Calculated properties

Within GGA-PBEsol, the (100) surface of SnGe (Pmna) (8.6 Å film, hydrogen-capped) is found to have an ionisation energy of 4.5 eV.
Within r²SCAN, a neutral O interstitial in monoclinic Hg$_2$ZnTe$_3$ (C2) (cell size N$_{atoms}$ = 24) is found to have a largest displacement of a host atom of 0.397 Å.